First-principles data

compound; symmetry; theory; formation enthalpy [eV per atom]
In2S5; C2/m; rev-vdW-DF2; -0.33